First-principles data

[GGA-PBEsol] GeO2 (Fddd, #70): density = 3.500 g/cm³, mean distance to the nearest neighbour = 1.731 Å, lattice constant a = 5.023 Å, lattice constant b = 10.16 Å, lattice constant c = 15.55 Å, mean distance from the Ge site to its 4 nearest neighbours = 1.736 Å [expt.: GeO2 (rutile structure, P42/mnm): density = 6.279 g/cm³ (298 K)]
[TPSS] In2GaAlP4 (R3m), +2.4% uniaxial strain along [11-20]: mean electron mass = 0.11 electron masses